First-principles data

At the DFT (r2SCAN) level, a Ga atom (neighbours O at 1.82, 1.83, 1.87 and 1.88 Å; nearest metal Ga at 2.99 Å; 4.13 Å from the defect) at an O vacancy holding one H (charge 0; as H on metal; the missing O was bonded to 3 Ga; nearest metals Ga at 1.2 Å, Ga at 1.8 Å, Ga at 2.5 Å, Ga at 3.1 Å and Ga at 3.2 Å) in Ga2O3 in the amorphous state (remark: a learned potential made the glass; this form is never the stable one in HSE06) shows a spin-up minus spin-down s-electron count in the atomic PAW sphere of 0.002 electrons, a p-projected spin density integrated over the atomic PAW sphere of 0.002 electrons and a spin-up minus spin-down d occupation in the atom's PAW sphere of 0.001 electrons.